Calculated properties

crystal  case  theory  remark  result
gas-phase dissociation GaCl(OMe) → GaCl + OCH3  -  r2SCAN-D4//ωB97X-D3(BJ)  not checked against measurements  bond dissociation energy D_0 1.50 eV
w-GaN:Gd with Gd at 16.7% of cation sites  σ = 0, single SQS configuration, Ga$_{40}$Gd$_8$N$_{48}$  r2SCAN+rVV10  -  mean Z*$_⊥$(Ga), perpendicular to c 2.68 e; mean Z*$_{33}$ of Ga (3 ∥ c) 2.78 e; mean Z*$_⊥$(Gd), perpendicular to c 3.21 e; mean Z*$_{33}$ of Gd (3 ∥ c) 3.50 e; mean Z*$_⊥$(N), perpendicular to c -2.77 e; mean Z*$_{33}$ of N (3 ∥ c) -2.90 e